Computed values

When Ca3TlN [Pm-3m, #221] is calculated with r²SCAN, the density ρ is 4.73 g/cm³, the energy relative to the most stable decomposition products is 27 meV/atom, the cohesive energy of the solid is 3.39 eV per atom and the density of states at the Fermi level is 0.55 per eV per atom.
When NbV3O4(PO4)4 [P4, #75] is calculated with r2SCAN+U, the density ρ is 3.57 g/cm³ and the energy relative to the most stable decomposition products is 7 meV/atom.